According to r²SCAN, V6O13 in C2/m has a V spin moment of 0.75 μ_B and an O spin moment of 0.14 μ_B.

At the r2SCAN+rVV10 level, vanadium(III) chloride (VCl3) in R-3, #148 shows a V spin moment of 1.72 μ_B.

According to PBE, D022 vanadium trialuminide has a V spin moment of 0.00 μ_B.

According to r2SCAN+D3, Pb2V3O18Se5 in Pnma, #62 has a V spin moment of 0.70 μ_B.